Crystal  Symmetry  Functional  Remark  Incompressibility [GPa]
intermetallic BaPtZn₃  Cmc2₁  MACE-MPA-0 (machine-learned potential)  -  43
intermetallic PdAuIn₂  P4/mmm  PBEsol  -  115
intermetallic Ta₅VCo₁₀  Immm  PET-OMat-S (machine-learned potential)  -  225
intermetallic Ti₅AlPb₂  I4/mcm  PBEsol  -  115
niobium vanadium antimonide (NbVSb₄)  Cm  MACE-MPA-0 (machine-learned potential)  -  92
Sc3Pd2  P4/mmm  SevenNet-0 (machine-learned potential)  -  83
Sc2BiSbO8  Immm  PBEsol  -  171
copper gallium germanide (CuGaGe₃)  P3₁21  PET-OMat-S (machine-learned potential)  -  59
iron bismuth oxide (FeBiO₄)  Cmmm  PBEsol  doubtful  148
BaSr3Si8  P-3m1  r2SCAN  -  60
intermetallic Co₂PdPtNi₈  C2/m  SevenNet-0 (machine-learned potential)  -  247
WS3  P4/nmm  PET-OMAD-S (machine-learned potential)  -  24
intermetallic Cr₁₂Pd₃Rh  Fm3̄  PET-OMat-S (machine-learned potential)  -  119
TiCo2Al  Imm2  PET-OMat-S (machine-learned potential)  -  164
In₃AlGa₂As₃Sb₃  P31m  GAM  -  40
intermetallic LaAg₂Zn₂  I4/mmm  MACE-MPA-0 (machine-learned potential)  -  58
intermetallic V₅Cr₄  I4/mmm  MACE-MPA-0 (machine-learned potential)  -  245
cadmium mercury zinc sulfide (Cd₂HgZn₂S₅)  Cm  Stillinger-Weber (force field)  -  73
Y8Ge5Sn  I-4  HSE06  -  69
sodium thorium arsenide (Na₂ThAs₂)  P3̄m1  MACE-MPA-0 (machine-learned potential)  -  47
Sc₄CSe₃  I4/mmm  PBEsol  -  95
Sc2Fe3RuC2P2  Cm  PET-OMat-S (machine-learned potential)  -  205
zinc tungsten nitride (ZnWN₂)  P6₃/mmc  PET-OMat-S (machine-learned potential)  -  278
Zr4PtCu  P4/mmm  EAM (force field)  -  118